According to SCAN, trigonal YLuAg<sub>2</sub>Te<sub>4</sub> (yttrium lutetium silver telluride) [No. 164] (2 + 2 superlattice) (remark: doubtful: it includes the strain energy of another functional's geometry) has an enthalpy of formation of -0.95 eV atom⁻¹.
At the PET-OMat-S (machine-learned potential) level, cubic TaMoMnGe (tantalum molybdenum manganese germanide) [No. 216] shows a VRH Poisson's ratio of 0.343, a longitudinal sound velocity v<sub>l</sub> (polycrystalline) of 4.841 km s⁻¹, a polycrystalline transverse sound velocity of 2.367 km s⁻¹ and a θ<sub>D</sub> from elastic constants of 321.1 K.
According to AM05, orthorhombic Sc-Ag-Cu compound Sc<sub>2</sub>AgCu [No. 63] has an electronic density of states near the Fermi level (within about 0.4 eV) of 0.937 states/eV per atom.
According to PET-MAD-S 1.6 (machine-learned potential), orthorhombic Pd-Au-Sn compound PdAuSn<sub>8</sub> [No. 21] (1 + 1 superlattice) has a volume of 24.9 A^3/atom.